DFT results

- clean Si(001)-2x1 with its in-plane lattice constant changed by −3.0%, neutral In atom on Si's site, surface cell area 2.22 nm²: HSE06-D3(BJ)//r²SCAN+rVV10 (remark: r2SCAN+rVV10 missed its lab check; its electronic state is in doubt; may include the trapping of the dopant's carrier) E_seg, 9th → 1st (outermost) layer (negative if favorable) -1.56 eV, E_seg, 9th → 2nd layer (negative if favorable) -0.96 eV, energy change on moving the atom from the ninth to the third layer, between dimer rows -0.52 eV, segregation energy from the ninth to the third atomic layer (under a dimer row), negative if favourable -0.89 eV, E_seg(9→4), inter-row site, negative = favourable -0.40 eV, segregation energy from layer 9 to layer 6, negative if favorable -0.08 eV